First-principles data

θ-Al2O3 (space group C2/m), vacancy of Al, on the Al site with 4 O neighbours at a mean 1.77 Å, net spin 2 μB at charge -1 and 1 μB at charge -2, in a metastable form at charge -1; DD-r2SCAN; (-1/-2) level relative to the valence band maximum 2.78 eV; (-1/-2) level's depth below the conduction band minimum 5.87 eV
MgO (space group Fm$\bar{3}$m), (N$_{O}$ + N$_{O}$) complex, lowest-energy configuration for each charge state; DFT-HSE06 (remark: not checked against measurements); (+3/+2) level relative to the valence band maximum 1.35 eV; linear pressure coefficient of ε(+3/+2) − E$_{VBM}$ -48 meV/GPa; d(E$_{C}$ − E$_{T}$)/dp, +3/+2 level 113 meV/GPa